Bi2Te3, nanosheet by DFT-PBE → conduction band minimum below the vacuum level 4.5 eV
PtAu5(100) surface (C2/m), 21.2 Å thick film by WC (remark: doubtful: it includes the strain energy of another functional's geometry) → E_surf 1.1 J/m^2
Ga3Al2P5 (R3m), (11-20) surface, 3.9 Å film by PET-MAD-S 1.6 (machine-learned potential) → E_surf 0.8 J/m^2
vacancy-ordered double perovskite Rb2PdCl6 (Fm-3m) by DFT-r2SCAN → lattice parameter along the a axis 9.940 angstrom; vs experimental value: a = 9.87 Å (cubic)